r²SCAN+U predicts that SnMnGeO₆ [P3̄1c] has a MFP above which phonons contribute half of κL at 300 K from the Boltzmann transport equation with r²SCAN+U of 131.7 nm and a Γ_4ph/Γ_total of heat-carrying phonons at 300 K (r2SCAN+U, BTE) of 2.0 %.

r2SCAN meta-GGA gives CoFeP₂ [Pmn2₁] a shear modulus G of 145 GPa and an elastic modulus (E) of 356 GPa.

HSEsol predicts that SnPt₂Zn₂O₈ [Pnnm] has an atomic volume of 11.0 Å³ per atom.

r²SCAN+U predicts that K3MoO4 [P-1] has a calculated density of 3.33 g/cm³ and a formation energy with respect to competing phases of -8 meV/atom.

r²SCAN, for the best-conducting or the mean polarisation gives Zr₆AlN₈ [P3m1] a lowest plasmon energy for the electric field along the most conductive direction or averaged over directions of 2.01 eV.

HSE06 hybrid DFT gives Na₂S₇ [Pbcn] a computed Eg (direct) of 2.33 eV, a calculated density of 1.81 g/cm³ and a formation energy with respect to competing phases of 18 meV/atom.

r2SCAN meta-GGA gives AuBiP₂S₆ [R3] an atomic volume of 24.1 Å³ per atom.

r2SCAN meta-GGA predicts that BiIr₂Y₅ [I4/mcm] has a shear modulus G of 22 GPa and an elastic modulus (E) of 58 GPa.

r²SCAN+rVV10 predicts that the (111) surface plane of GaLiSb₂ [Pca2₁] (remark: perhaps lowered by a distortion) has an E_surf of 0.48 J/m2.

r2SCAN meta-GGA predicts that the (104) surface plane of ZnCdSb₃As [P4₁] (remark: may be polar) has an E_surf of 0.43 J/m2.

DFT (PBEsol) predicts that InBaO [Pmma] has a shear modulus G of 23 GPa and an elastic modulus (E) of 60 GPa.

r2SCAN meta-GGA gives Ag₄Pd₅Sm [P4/mmm] an atomic volume of 17.0 Å³ per atom.

r2SCAN meta-GGA predicts that Sn₄PbZnNa₂ [Cc] has a formation energy with respect to competing phases of 20 meV/atom.

r2SCAN meta-GGA predicts that Tl2AgAl3Si3O12 [P63] has a formation energy of -2.62 eV atom⁻¹.

the Boltzmann equation for a metal (on r²SCAN's electron-phonon coupling, with PBEsol's spin-orbit correction) gives PtTe [R-3m] (spin-orbit: if heavy) a ρph(300 K) from r2SCAN with any SOC correction of 15.40 micro-ohm cm, a minimum over directions of the phonon-limited resistivity ρ at 300 K (r2SCAN, with SOC correction if any) of 12.39 micro-ohm cm, a resistivity along the most resistive direction divided by that along the least resistive (r²SCAN, any spin-orbit correction included) of 2.41, an electronic mean free path ℓ at T = 300 K from r²SCAN, with any spin–orbit coupling correction included of 8.8 nm, a r2SCAN Drude scattering time τ of electrons at 300 K, including any SOC correction of 10.8 fs and an electrical resistivity of a square nanowire 8 nm wide at 300 K (r2SCAN, with any SOC correction) of 24.9 micro-ohm cm.

r2SCAN meta-GGA predicts that Mo₃GeB₄ [P6̄m2] has a computed band gap of 0.00 eV.